Simulation summary

compound & symmetry & system & theory & remark & result & measured \\
\hline
Sr4Bi3F17 & R-3 & - & r2SCAN+rVV10 & - & net spin moment 0.00 μ_B/atom & - \\
Ca$_2$LaGa$_3$HfSi$_2$O$_{14}$ & C2, #5 & - & HSE06 hybrid DFT & - & static dielectric constant ε$_0$ 18.2 & - \\
Mg$_3$HgSe$_4$ & Pmn2$_1$, #31 & - & HSE06 hybrid DFT & - & calculated direct band gap 2.57 eV; calculated E$_{gap}$ with SO coupling 2.45 eV & - \\
V$_2$O$_5$ & Pnma, #62 & - & r2SCAN+U+rVV10 & - & theoretical density 3.00 g/cc & V2O5 (Pmmn): density = 3.36 g/cm³ (293 K) \\
CaCd2ZnTe4 & I-4 & - & HSE06+D3 & - & calculated VBM–CBM gap 2.24 eV & - \\
SnGe$_2$Si & I$\bar{4}$2d, #122 & - & HSE06 hybrid DFT & - & calculated direct band gap 1.05 eV; calculated E$_{gap}$ with SO coupling 0.87 eV & - \\
Cs$_2$Ni$_3$C$_{14}$Bi$_4$ & P6/m, #175 & - & r2SCAN meta-GGA & the magnetic order is undecided & net spin moment 0.08 μ_B/atom & - \\
Pd$_{11}$Ge$_2$Te$_2$ & Fd$\bar{3}$m, #227 & - & r2SCAN+rVV10 & - & net spin moment 0.00 μ_B/atom & - \\
Li$_3$BiNi$_2$O$_6$ & Fddd, #70 & - & r2SCAN+U & - & average volume per atom 9.8 A^3/atom & - \\
Ga$_3$W$_2$Se$_7$ & P$\bar{6}$, #174 & - & HSE06 hybrid DFT & - & calculated VBM–CBM gap 1.89 eV & - \\
rhombohedral YOF & R-3m & - & r2SCAN+U, at the ground state's structure & - & estimated energy separation from the Ce³⁺ 5d state to the conduction band minimum 0.69 eV & - \\
SnTe$_5$ & P2/m, #10 & - & r2SCAN+rVV10 & - & average volume per atom 32.2 A^3/atom & - \\
GaAl$_4$N$_5$(102) surface & P2$_1$, #4 & - & r2SCAN+rVV10 & - & γ$_{surf}$ 2.50 J/m2 & - \\
NaSr$_6$Ni$_8$Ir$_2$Zn$_3$Si$_2$ & P$\bar{3}$m1, #164 & - & r2SCAN+rVV10 & - & bulk modulus K 45 GPa & - \\
Rb$_8$CrMo$_7$Sb$_8$O$_{48}$ & Cm, #8 & - & r2SCAN meta-GGA & - & net spin moment 0.00 μ_B/atom & - \\
SrPdSe & I4/mmm, #139 & - & r2SCAN meta-GGA & - & theoretical density 5.19 g/cc; ΔE vs. competing phases 431 meV atom⁻¹; cohesive energy (E$_{coh}$) 3.96 eV per atom & - \\
ZnGe$_2$F$_6$ & Pmn2$_1$, #31 & - & r2SCAN+rVV10 & - & bulk modulus K 32 GPa & - \\
Ti$_2$PbB$_2$(0001) surface & P$\bar{6}$m2, #187 & - & DFT (PBEsol) & - & γ$_{surf}$ 1.48 J/m2 & - \\
KTaSe2 & P63/mmc & - & r2SCAN+rVV10 & - & average volume per atom 22.3 A^3/atom & - \\
rock-salt ScP & Fm-3m & (100) surface & r2SCAN meta-GGA & - & WF 4.43 eV & - \\
CsZnScSe$_2$S & Cmcm, #63 & - & r2SCAN meta-GGA & - & ΔH$_f$ -1.60 eV per atom & - \\
Nb$_5$Sb$_4$(110) surface & I4/m, #87 & - & r2SCAN meta-GGA & - & WF 4.18 eV & - \\
Hf$_{12}$O$_{23}$ & P1, #1 & no spin & r2SCAN meta-GGA & - & theoretical density 10.08 g/cc; cohesive energy (E$_{coh}$) 7.77 eV per atom & - \\
Ti5Ta3N8 & Im-3m & compare: mixture & RPBE & - & V$_0$ (RPBE) 10.24 A^3/atom; RPBE enthalpy of formation ΔH$_f$ at 0 K -1.230 eV per atom & - \\